At the r²SCAN+rVV10 level, Sn2SbSe6 (P-31m, trigonal) shows a cell volume per atom of 26.6 Å³ per atom.